Q: What does GGA-PBEsol give for Ag3PS4 (silver thiophosphate) in Pmn21?
A: The minimum optical phonon frequency ω_min at the Γ point (imaginary modes negative) is 30.16 cm^-1.